Computed values

r2SCAN+rVV10 run on a-Al0.76Ba0.14Hf0.1O1.48 (remark: a learned potential made the glass) finished: material density = 4.278 g/cc, Young's modulus = 119 GPa, cation coordination number (mean) = 5.08, average distance between bonded atoms = 2.069 Å, ΔE_form = -3.32 eV atom⁻¹
r2SCAN+rVV10 run on a-Al0.46Ta0.29Hf0.25O1.915 (remark: a learned potential made the glass) finished: material density = 6.625 g/cc, Young's modulus = 132 GPa, cation coordination number (mean) = 5.43, average distance between bonded atoms = 1.953 Å, ΔE_form = -3.28 eV atom⁻¹
r2SCAN+rVV10 run on amorphous Si95Sr5 oxynitride with 48% N (remark: a learned potential made the glass) finished: material density = 2.809 g/cc, Young's modulus = 147 GPa, cation coordination number (mean) = 4.18, average distance between bonded atoms = 1.785 Å, ΔE_form = -1.98 eV atom⁻¹
r2SCAN+rVV10 run on a-Al0.63La0.2Hf0.17O1.585 (remark: a learned potential made the glass) finished: material density = 5.185 g/cc, Young's modulus = 126 GPa, cation coordination number (mean) = 5.34, average distance between bonded atoms = 2.051 Å, ΔE_form = -3.44 eV atom⁻¹
r2SCAN+rVV10 run on a-Ga6Ge37Te57 (remark: a learned potential made the glass) finished: material density = 5.498 g/cc, Young's modulus = 26.5 GPa, average coordination number = 2.96, average distance between bonded atoms = 2.709 Å, ΔE_form = 0.00734 eV atom⁻¹
r2SCAN+rVV10 run on amorphous Sb58Te27Se15 (remark: a learned potential made the glass) finished: material density = 5.841 g/cc, Young's modulus = 23.8 GPa, average coordination number = 2.74, average distance between bonded atoms = 2.846 Å, ΔE_form = 0.00773 eV atom⁻¹
r2SCAN+rVV10 run on amorphous Zr57Mg29La14 oxynitride with 50% N (remark: a learned potential made the glass) finished: material density = 5.092 g/cc, Young's modulus = 120 GPa, cation coordination number (mean) = 5.32, average distance between bonded atoms = 2.183 Å, ΔE_form = -2.43 eV atom⁻¹
r2SCAN+rVV10 run on a-Si0.8B0.2OxNy (N/(N+O) = 0.29) (remark: a learned potential made the glass) finished: material density = 2.376 g/cc, Young's modulus = 95.0 GPa, cation coordination number (mean) = 3.76, average distance between bonded atoms = 1.622 Å, ΔE_form = -2.25 eV atom⁻¹
r2SCAN+rVV10 run on a-Ge16Sb10Si23Te51 (remark: a learned potential made the glass) finished: material density = 4.854 g/cc, Young's modulus = 24.9 GPa, average coordination number = 2.89, average distance between bonded atoms = 2.609 Å, ΔE_form = 0.0540 eV atom⁻¹
r2SCAN+rVV10 run on a-As0.4Se0.4Te0.2 (remark: a learned potential made the glass) finished: material density = 4.788 g/cc, Young's modulus = 16.6 GPa, average coordination number = 2.42, average distance between bonded atoms = 2.508 Å, ΔE_form = 0.0194 eV atom⁻¹
r2SCAN+rVV10 run on amorphous In60Zn32Sn8 oxide (remark: a learned potential made the glass) finished: material density = 6.504 g/cc, Young's modulus = 99.0 GPa, cation coordination number (mean) = 5.08, average distance between bonded atoms = 2.101 Å, ΔE_form = -1.70 eV atom⁻¹
r2SCAN+rVV10 run on a-In0.72Si0.28O1.64 (remark: a learned potential made the glass) finished: material density = 5.705 g/cc, Young's modulus = 98.2 GPa, cation coordination number (mean) = 5.24, average distance between bonded atoms = 2.051 Å, ΔE_form = -2.15 eV atom⁻¹
r2SCAN+rVV10 run on a-Hf0.55Si0.34Al0.11O1.945 (remark: a learned potential made the glass) finished: material density = 6.249 g/cc, Young's modulus = 111 GPa, cation coordination number (mean) = 5.24, average distance between bonded atoms = 1.950 Å, ΔE_form = -3.37 eV atom⁻¹
r2SCAN meta-GGA run on B32Ta23Ti30W15 metallic glass (remark: a learned potential made the glass) finished: material density = 10.56 g/cc, average coordination number = 11.7, average distance between bonded atoms = 2.671 Å, ΔE_form = -0.208 eV atom⁻¹
r2SCAN+rVV10 run on a-Ta-W-Ti-O (cation ratio Ta:W:Ti = 60:29:11) (remark: a learned potential made the glass) finished: material density = 6.452 g/cc, Young's modulus = 69.9 GPa, cation coordination number (mean) = 5.41, average distance between bonded atoms = 1.919 Å, ΔE_form = -2.78 eV atom⁻¹
r2SCAN+rVV10 run on a-Ge-Ta-Pb-La-O (cation ratio Ge:Ta:Pb:La = 49:27:14:10) (remark: a learned potential made the glass) finished: material density = 5.912 g/cc, Young's modulus = 62.4 GPa, cation coordination number (mean) = 5.12, average distance between bonded atoms = 2.052 Å, ΔE_form = -2.30 eV atom⁻¹
r2SCAN meta-GGA run on B14Fe79P7 metallic glass (remark: a learned potential made the glass) finished: material density = 7.237 g/cc, average coordination number = 12.2, average distance between bonded atoms = 2.500 Å, ΔE_form = -0.0184 eV atom⁻¹
r2SCAN+rVV10 run on amorphous In38Ga29Si18Sn15 oxide (remark: a learned potential made the glass) finished: material density = 5.627 g/cc, Young's modulus = 108 GPa, cation coordination number (mean) = 5.09, average distance between bonded atoms = 1.998 Å, ΔE_form = -2.07 eV atom⁻¹
r2SCAN+rVV10 run on amorphous As25Se44S24Te7 (remark: a learned potential made the glass) finished: material density = 3.998 g/cc, Young's modulus = 13.6 GPa, average coordination number = 2.28, average distance between bonded atoms = 2.375 Å, ΔE_form = 0.0103 eV atom⁻¹
r2SCAN+rVV10 run on a-La0.52Si0.3Al0.11Ti0.07O1.685 (remark: a learned potential made the glass) finished: material density = 4.890 g/cc, Young's modulus = 80.5 GPa, cation coordination number (mean) = 5.84, average distance between bonded atoms = 2.239 Å, ΔE_form = -3.49 eV atom⁻¹
r2SCAN+rVV10 run on a-Zr0.8Hf0.2O2 (remark: a learned potential made the glass) finished: material density = 6.236 g/cc, Young's modulus = 139 GPa, cation coordination number (mean) = 6.43, average distance between bonded atoms = 2.127 Å, ΔE_form = -3.67 eV atom⁻¹
r2SCAN+rVV10 run on amorphous Li/Ti-doped SiO2 (16 cation % Li and 6 cation % Ti) (remark: a learned potential made the glass) finished: material density = 2.359 g/cc, Young's modulus = 65.1 GPa, cation coordination number (mean) = 3.97, average distance between bonded atoms = 1.694 Å, ΔE_form = -2.93 eV atom⁻¹
r2SCAN+rVV10 run on amorphous Si71Ti17Na12 oxide (remark: a learned potential made the glass) finished: material density = 2.440 g/cc, Young's modulus = 66.1 GPa, cation coordination number (mean) = 4.27, average distance between bonded atoms = 1.781 Å, ΔE_form = -2.98 eV atom⁻¹
r2SCAN meta-GGA run on Fe0.5Ni0.3B0.2 metallic glass (remark: a learned potential made the glass) finished: material density = 7.704 g/cc, average coordination number = 12.1, average distance between bonded atoms = 2.444 Å, ΔE_form = -0.00509 eV atom⁻¹
r2SCAN meta-GGA run on Co74Si16Ta10 metallic glass (remark: a learned potential made the glass) finished: material density = 9.469 g/cc, average coordination number = 12.4, average distance between bonded atoms = 2.545 Å, ΔE_form = -0.0767 eV atom⁻¹
r2SCAN+rVV10 run on a-Si0.9B0.1OxNy (N/(N+O) = 0.9) (remark: a learned potential made the glass) finished: material density = 2.909 g/cc, Young's modulus = 231 GPa, cation coordination number (mean) = 3.92, average distance between bonded atoms = 1.713 Å, ΔE_form = -1.19 eV atom⁻¹
r2SCAN+rVV10 run on a-In0.69Sn0.2Ga0.11O1.6 (remark: a learned potential made the glass) finished: material density = 6.724 g/cc, Young's modulus = 114 GPa, cation coordination number (mean) = 5.62, average distance between bonded atoms = 2.114 Å, ΔE_form = -1.80 eV atom⁻¹
r2SCAN+rVV10 run on a-Ta0.88Al0.07Nb0.05O2.43 (remark: a learned potential made the glass) finished: material density = 6.836 g/cc, Young's modulus = 82.0 GPa, cation coordination number (mean) = 5.43, average distance between bonded atoms = 1.938 Å, ΔE_form = -3.01 eV atom⁻¹
r2SCAN+rVV10 run on amorphous Hf12Te88 oxide (remark: a learned potential made the glass) finished: material density = 5.937 g/cc, Young's modulus = 53.1 GPa, cation coordination number (mean) = 4.34, average distance between bonded atoms = 1.987 Å, ΔE_form = -1.41 eV atom⁻¹
r2SCAN+rVV10 run on a-Al0.5Hf0.5OxNy (N/(N+O) = 0.18) (remark: a learned potential made the glass) finished: material density = 6.868 g/cc, Young's modulus = 159 GPa, cation coordination number (mean) = 5.25, average distance between bonded atoms = 1.992 Å, ΔE_form = -3.08 eV atom⁻¹
r2SCAN+rVV10 run on a-Se0.6Si0.4 (remark: a learned potential made the glass) finished: material density = 3.203 g/cc, Young's modulus = 17.8 GPa, average coordination number = 2.80, average distance between bonded atoms = 2.302 Å, ΔE_form = -0.334 eV atom⁻¹
r2SCAN+rVV10 run on amorphous Ge14Si12Ga10Se64 (remark: a learned potential made the glass) finished: material density = 3.872 g/cc, Young's modulus = 16.8 GPa, average coordination number = 2.81, average distance between bonded atoms = 2.363 Å, ΔE_form = -0.366 eV atom⁻¹